{"compound": "GaAlSb2", "space_group": "P-4m2", "system": "Ag on Al's site, an ordered alloy", "method": "hybrid DFT (HSE06)", "r_min(Ag–Sb), charge state q = -1 [Å]": 2.67, "off-centre displacement of the Ag atom at charge -1 [Å]": 0.01, "r_min(Ag–Sb), charge state q = -2 [Å]": 2.67, "off-centre displacement of the Ag atom at charge -2 [Å]": 0.01}
{"compound": "AlSb (aluminium antimonide)", "space_group": "F4̄3m", "system": "Ag-for-Al substitution (Ag(Al))", "method": "hybrid DFT (HSE06)", "r_min(Ag–Sb), charge state q = 0 [Å]": 2.69, "off-centre displacement of the Ag atom at charge 0 [Å]": 0.03, "r_min(Ag–Sb), charge state q = -1 [Å]": 2.67, "off-centre displacement of the Ag atom at charge -1 [Å]": 0.00}